Simulation summary

ordered Hf₀.₅Zr₀.₅Os in Fm-3m, (211)-oriented surface | r2SCAN+rVV10 | surface energy per unit area: 3.25 J m⁻²
wurtzite GaAs in P63mc, (21-30) surface | DFT-r2SCAN | surface energy per unit area: 0.64 J m⁻² [measured: GaAs (zinc-blende, F-43m): surface energy = 0.86 J/m² ((110) face)]
C₂N₂ in Pbca, (010)-oriented surface | DFT-r2SCAN | surface energy per unit area: 0.05 J m⁻²
Rb4HgP2 in R-3m, (10-11) surface | DFT-r2SCAN | surface energy per unit area: 0.19 J m⁻²
Y₂Ni₄Ga₃ intermetallic in R-3m, (01-12)-oriented surface, no spin | DFT-r2SCAN | surface energy per unit area: 1.24 J m⁻²
W2B in I4/mcm, (101) surface | DFT-r2SCAN | surface energy per unit area: 3.50 J m⁻²
CuInSiS₄ in I-4, (112)-oriented surface | DFT-r2SCAN | surface energy per unit area: 0.55 J m⁻²
Ag₂HgSiTe₄ in I-42m, (001)-oriented surface | r2SCAN+rVV10 | surface energy per unit area: 0.34 J m⁻²
Sr₄(CN₂)N₂ in Pnma, (101)-oriented surface | DFT-r2SCAN | surface energy per unit area: 0.71 J m⁻²
Hf5Si3N in P63/mcm, (10-11) surface | DFT-r2SCAN | surface energy per unit area: 2.17 J m⁻²
tantalum rhenium silicide (TaReSi) in Ima2, (231)-oriented surface | DFT-r2SCAN | surface energy per unit area: 2.26 J m⁻²
bismuth mercury cadmium oxide (BiHg₈Cd₇O₁₆) in C2/m, (20-1)-oriented surface | DFT-r2SCAN | surface energy per unit area: 0.41 J m⁻²